1. LiAuH2 (R-3m, No. 166), -3% strain along [11-20], no Poisson relaxation: HSE minimum optical phonon frequency ω_min at the Γ point (imaginary modes negative) 219.8 1/cm
2. PbFe2S4 (I4/m): HSE03 calculated minimum direct band gap 1.995 eV, harmonic average of the effective mass of holes over crystal directions 0.877 m₀, Hill-averaged shear modulus GH 13.38 GPa, VRH Young's modulus 31.92 GPa, largest local magnetic moment (spin contribution) 3.714 μB, VRH Poisson's ratio 0.193
3. BaAs2N (C2/m, No. 12): GGA-PBEsol calculated energy band gap 0.00 eV
4. Pd3In2Ge (P6/mmm, No. 191): HSE calculated energy band gap 0.00 eV
5. GaNbO4 (Pnc2): DFT-LDA (remark: doubtful) harmonic average of the effective mass of holes over crystal directions 2.148 m₀
6. CdCN2 (R-3m, No. 166), (11-20) plane strained biaxially by -1.5%: GGA-PBEsol strain-induced change in total energy 3.623 meV/atom, average in-plane stress (tensile positive) -2.851 GPa
7. K3Ag3Sb2 (R-3m, No. 166): PET-OMat-S (machine-learned potential) minimum optical phonon frequency ω_min at the Γ point (imaginary modes negative) 43.24 1/cm
8. LuPO4 (P4/nbm, No. 125): RS-DDH calculated energy band gap 7.60 eV [measured: LuPO4 (I41/amd): band gap = 8.27 eV (approximate)]
9. Ga7P2As4Sb (R3m): HSE volume 23.0 A^3/atom
10. Mo3S2Se4 (P-3m1): r2SCAN+rVV10 volume 19.7 A^3/atom
11. MgInBr2Cl (P4/mmm, No. 123): r²SCAN calculated energy band gap 3.12 eV
12. Y2AlInO6 (Cm, No. 8), (100) plane strained biaxially by -1%: HSE (remark: without LO-TO splitting) highest Γ-point phonon frequency 756 1/cm
13. Sr2CdP2 (P3m1): GGA-PBEsol E_form -0.82 eV per atom
14. LuFe2Si2 (I4/mmm, No. 139): HISS DOS within ~0.2 eV of EF 0.312 states/eV per atom
15. S (Cmme, No. 67): rev-vdW-DF2 minimum optical phonon frequency ω_min at the Γ point (imaginary modes negative) 77.64 1/cm
16. Al3GaPAs3 (R3m, No. 160): PET-OMAD-S (machine-learned potential) E_form -0.42 eV per atom